Computed values

Task: estimate the r2SCAN+rVV10//rev-vdW-DF2 result for the reaction Mo(PhEt)* → Mo* + PhEt* on Mo(110) (PhEt: ethylbenzene) (remark: this method puts whole depositions too far uphill).
Answer: ΔE_rxn (species adsorbed separately) 0.02 eV

Task: estimate the r2SCAN+rVV10//rev-vdW-DF2 result for Al(CH3)3Cl* dissociation into Al(CH3)2Cl* and CH3* on Ru(0001) (remark: this method puts whole depositions too far uphill; a bond is so stretched that an adsorbate may be little more than its pieces).
Answer: ΔE_rxn (species adsorbed separately) 0.04 eV